Calculated properties

Formula & Symmetry & Case & Method & Remark & Result \\
\hline
ordered Hf0.5Ti0.5Te2 & Imma, orthorhombic & - & DFT-PBEsol & without LO-TO splitting & highest phonon wavenumber at q = 0 (without LO–TO splitting) 234 cm-1 \\
CaLa2HfO6 & R3, rhombohedral & antimony substituting for hafnium (Sb_Hf), 1 of 4 replaced & DFT-HSE06 & - & a-axis lattice constant 5.924 Å; unit-cell parameter c 14.75 Å; avg. dopant–NN distance (6 neighbors) 2.137 Å; atomic volume change ΔΩ/Ω_0 0.244 % \\
V4W5 & I4/mmm, tetragonal & (110) facet, slab thickness = 13.0 Å & vdW-DF & doubtful: it includes the strain energy of another functional's geometry & specific surface energy 2.80 J/m² \\
ordered Ge1.5Si1.5C2 & Imm2, orthorhombic & - & GFN1-xTB (tight binding) & - & density of states within about 0.4 eV of the Fermi energy 0.136 states/eV per atom \\
Zr2Ni4ZnAl & P-3m1, trigonal & (10-10) facet, slab thickness = 3.5 Å & DFT-r2SCAN & - & work function 3.62 eV \\
Nb3Mo3AgAl & R3 & neutral Nb-on-Ag antisite, 32-atom cell & DFT (LDA) & - & density of states within about 0.4 eV of the Fermi energy 1.010 states/eV per atom \\
YSi3 & I4/mmm, tetragonal & titanium substituting for yttrium (Ti_Y) (site 2 of 2), doped with 25% titanium & DFT-r2SCAN & - & density of states within about 0.4 eV of the Fermi energy 0.431 states/eV per atom \\
KNa2SbCl6 & R3, rhombohedral & - & MS0 & - & calculated largest E_g near the Fermi energy 3.942 eV; calculated ε(lowest unoccupied) − ε(highest occupied) 3.942 eV \\
Ta4Co5 & I4/mmm, tetragonal & (100) facet, slab thickness = 12.0 Å & MVS & - & density of states within about 0.2 eV of the Fermi energy 0.859 states/eV per atom \\
zinc indium selenide & - & lithium substituting for zinc (Li_Zn) in a sheet, 1 of 4 replaced & DFT-HSE06 & - & calculated ε(lowest unoccupied) − ε(highest occupied) 0.000 eV \\
FeCoSi & P-62m, hexagonal & - & DFT-HSE06 & - & calculated bandgap energy 0.00 eV \\
Hf3Cu4Si2 & P-62m & (10-10) surface, 16.2 Å film & MACE-MPA-0 (machine-learned potential) & - & specific surface energy 2.10 J/m² \\
Ir4Rh5 & I4/mmm, tetragonal & (110) facet, slab thickness = 11.4 Å & r2SCAN+SOC & - & work function 5.44 eV \\
Ti4C3Bi & P63/mmc & Hf substituting for Ti (6-fold site), 12.5% Hf & BEEF-vdW & - & density of states within about 0.4 eV of the Fermi energy 0.507 states/eV per atom \\
Ca2BiSb & R3m & neutral Bi interstitial, 32-atom cell, from the pure elements & r2SCAN+SOC & doubtful: it includes the strain energy of another functional's geometry & E_form 1.11 eV \\
LiSrAs & Pnma, orthorhombic & - & GW (G0W0 from r2SCAN) & - & calculated bandgap energy 1.88 eV \\
BaPtAuAs2 & Cmme, orthorhombic & rubidium substituting for barium (Rb_Ba), 1 of 6 replaced & MACE-MPA-0 (machine-learned potential) & - & substitution energy E_sub 2.11 eV \\
Pt2Ni3B2 & C2/m & - & PET-OMat-S (machine-learned potential) & without LO-TO splitting & highest phonon wavenumber at q = 0 (without LO–TO splitting) 532 cm-1 \\
L21 ScPd2In & - & - & DFT-PBEsol & - & density of states within about 0.4 eV of the Fermi energy 0.522 states/eV per atom \\
ordered PbS0.6Se0.4 & C2/m, monoclinic & (110) facet, slab thickness = 8.0 Å & DFT-r2SCAN & - & ionization potential (IP) 4.79 eV \\
Nb3Au2 & I4/mmm, tetragonal & titanium substituting for niobium (Ti_Nb) (next to 2 Au and 12 Nb), 1 of 15 replaced & DFT-PBEsol & - & density of states within about 0.4 eV of the Fermi energy 0.691 states/eV per atom \\
NiCo2Ge2 & Pmma & As substituting for Ge (9-fold site), 1 in 12 & DFT-PBEsol & - & substitution energy E_sub 0.19 eV \\
ScAl5N6 & P31m & (10-10) surface, 4.8 Å film & DFT-r2SCAN & - & CBM depth below vacuum 3.14 eV \\
Co3Ga3Ge & R-3m, rhombohedral & neutral gallium antisite on the cobalt site (Ga_Co), 28 atoms per supercell & PBEsol+DMFT & - & largest persistent d-electron local moment in the paramagnet 0.252 Bohr magnetons; maximum equal-time d-shell moment 1.361 Bohr magnetons \\
FeCr2Se4 & C2/m, monoclinic & (110) facet, slab thickness = 13.6 Å & DFT-PBEsol & - & magnetic moment per atom 1.01 μB per atom \\
Fe6AlGaB & P-6 & - & DFT-PBEsol & - & E_f -0.21 eV per atom \\
V3Ga2 & P4/mbm, tetragonal & (100) facet, slab thickness = 13.0 Å & BEEF-vdW & doubtful: it includes the strain energy of another functional's geometry & specific surface energy 2.25 J/m² \\
CuAl8 & I4/mmm, tetragonal & (110) facet, slab thickness = 11.9 Å & rev-vdW-DF2 & doubtful: it includes the strain energy of another functional's geometry & specific surface energy 1.03 J/m² \\
Mg3MoN3 & Cmcm & (001) surface, 6.7 Å film & DFT-HSE06 & - & calculated bandgap energy 0.00 eV \\
ScTe & P63/mmc & B substituting for Te (site 2 of 2), 1 in 16 & DFT-r2SCAN & doubtful & substitution energy E_sub 2.12 eV \\
Mo2RuCu & P4mm, tetragonal & (110) facet, slab thickness = 9.0 Å & DFT-r2SCAN & - & work function 4.81 eV \\
ordered Rb0.5Li0.5Cl & P4/nmm, tetragonal & neutral rubidium-site vacancy (V_Rb), 32-atom cell, μ_i = μ_i(pure element) & DFT-PBEsol & - & E_form 5.13 eV \\